DFT results

Within r2SCAN, the (101) surface of LaTi2Ir2 (space group I4/mmm) (ending in Ti over Ir) is found to have a work function of 3.5 eV.
The (100) facet of niobium nickel silicide Nb4NiSi (space group P4/mcc, #124) (terminated by half a layer of Ni, with Nb beneath) was studied in r2SCAN, where its work function equals 4.1 eV.
Within r2SCAN, the (11-21) facet of UPdGa intermetallic (space group P-62m, #189) (PdGa-terminated, with U beneath) is found to have a work function of 3.8 eV.
Within r2SCAN, the (110) facet of Zr6AuBi intermetallic (space group Pm-3, #200) (AuBi-terminated, with 2 Zr beneath) is found to have a work function of 4.2 eV.
The (010) facet of zirconium antimonide Zr5Sb3 (space group Pnma, #62) (Sb-terminated, with Zr beneath) was studied in r2SCAN, where its work function equals 4.0 eV.
Within r2SCAN, the (001) facet of yttrium copper germanide Y3Cu4Ge4 (space group Immm, #71) (terminated by half a layer of Y, with YGe2 beneath) is found to have a work function of 2.4 eV.
The (0001) facet of yttrium iridium boride YIr3B2 (space group P6/mmm, #191) (terminated by half a layer of YB2, with 3 Ir beneath) was studied in r2SCAN, where its work function equals 3.2 eV.
Within r2SCAN, the (20-1) facet of iron germanide FeGe2 (space group C2/m, #12) (Ge-terminated, with Ge and Fe beneath) is found to have a work function of 4.7 eV.
The (201) surface of Ti4C3O (space group Cmmm) (ending in Ti4C3O over Ti4C3O) was studied in r2SCAN, where its work function equals 3.5 eV.
Within r2SCAN, the (100) facet of cubic Laves phase Co2Zr (Zr-terminated, with 2 Co beneath) is found to have a work function of 3.3 eV.
The (110) facet of CaAu5Zn intermetallic (space group I-4m2, #119) (terminated by half a layer of Au, with AuZn beneath) was studied in r2SCAN, where its work function equals 4.8 eV.
Within r2SCAN, the (100) facet of thorium silicide Th3Si2 (space group P4/mbm, #127) (Th-terminated, with Si beneath) is found to have a work function of 2.9 eV.